Simulation summary

| Formula | Symmetry | System | Functional | Remark | Result |
|---|---|---|---|---|---|
| Al5P3Sb2 | R3m | neutral Al-on-Sb antisite (site 2 of 2), 40-atom cell | HSE06 hybrid DFT | doubtful: the moment doesn't fit the electron count, so bands are partly filled on this k-mesh | computed energy gap between occupied and unoccupied states 0.000 eV; total spin moment m<sub>s</sub> of the cell 0.503 μ_B; largest on-site spin moment 0.049 μ_B |
| monoclinic Al<sub>2</sub>Ga<sub>3</sub>NP<sub>4</sub> | Cm, #8 | neutral antisite N on the Al sublattice (N<sub>Al</sub>) (next to 4 P), 30-atom cell | WC | - | computed energy gap between occupied and unoccupied states 0.112 eV |
| trigonal sulfur (S) | P3<sub>1</sub>21, #152 | substitutional Sb (Sb<sub>S</sub>), 1 in 27 | r2SCANh | - | computed energy gap between occupied and unoccupied states 1.883 eV; total spin moment m<sub>s</sub> of the cell 1 μ_B; largest on-site spin moment 0.354 μ_B |
| rhombohedral GeSb<sub>2</sub>SeTe<sub>3</sub> | R3m, #160 | neutral missing Se atom (v<sub>Se</sub>), under -1.5% of biaxial strain in the (0001) plane (on the ordered crystal's own axes), 28-atom cell | HSE06@PBE | - | computed energy gap between occupied and unoccupied states 0.104 eV |
| tetragonal cesium tetrabromopalladate(II) (Cs<sub>2</sub>PdBr<sub>4</sub>) | P4/mmm, #123 | - | HSE06@PBE | - | computed energy gap between occupied and unoccupied states 2.876 eV |
| hexagonal boron nitride (BN) | P-6m2, #187 | neutral interstitial B (B<sub>i</sub>), 36-atom cell | rev-vdW-DF2 | - | computed energy gap between occupied and unoccupied states 0.482 eV |
| nickel gallium sulfide (NiGa<sub>2</sub>S<sub>4</sub>) | - | Mn replacing Ga (Mn<sub>Ga</sub>) in a sheet, 1 in 8 | DFT (PBE) | not the ground state | computed energy gap between occupied and unoccupied states 0.000 eV |
| trigonal Te | P3121 | Bi substituting for Te, 1 in 27 | PBE+D3(BJ) | - | computed energy gap between occupied and unoccupied states 0.000 eV |
| monoclinic As<sub>5</sub>GaIn<sub>4</sub> | Cm, #8 | neutral interstitial In (In<sub>i</sub>), 30-atom cell | DFT (PBE) | - | computed energy gap between occupied and unoccupied states 0.000 eV |
| monoclinic AlAs<sub>6</sub>Ga<sub>5</sub> | P2, #3 | Ge replacing Ga (Ge<sub>Ga</sub>) (site 2 of 3), 1 in 10 | DFT (PBE) | - | computed energy gap between occupied and unoccupied states 0.000 eV |
| trigonal Al<sub>2</sub>GaSb<sub>3</sub> | P3m1, #156 | Si replacing Ga (Si<sub>Ga</sub>) (site 1 of 2), 1 in 6 | DFT (PBEsol) | - | computed energy gap between occupied and unoccupied states 0.000 eV |
| trigonal AlIn<sub>2</sub>N<sub>6</sub>Sc<sub>3</sub> | P3m1, #156 | neutral missing In atom (v<sub>In</sub>) (site 2 of 2), 36-atom cell | HSE06 hybrid DFT | - | computed energy gap between occupied and unoccupied states 0.885 eV; total spin moment m<sub>s</sub> of the cell 3 μ_B; largest on-site spin moment 0.618 μ_B |
| In2GaSbAs2 | P3m1 | - | HSE06 hybrid DFT | - | computed energy gap between occupied and unoccupied states 0.000 eV |
| hexagonal MoS<sub>2</sub>Te<sub>2</sub>W | P-6m2, #187 | Sb replacing W (Sb<sub>W</sub>), 1 in 4 | DFT (PBE) | - | computed energy gap between occupied and unoccupied states 0.000 eV |
| tetragonal Pb<sub>2</sub>STe | P4/mmm, #123 | neutral antisite Te on the Pb sublattice (Te<sub>Pb</sub>) (next to 2 S and 4 Te), 32-atom cell | DFT (PBEsol) | doubtful: the moment doesn't fit the electron count, so bands are partly filled on this k-mesh | computed energy gap between occupied and unoccupied states 0.000 eV |
| trigonal Ge<sub>4</sub>Si<sub>5</sub>Sn<sub>3</sub> | P3m1, #156 | neutral missing Si atom (v<sub>Si</sub>) (site 1 of 5), 36-atom cell | r2SCAN+rVV10 | - | computed energy gap between occupied and unoccupied states 0.000 eV |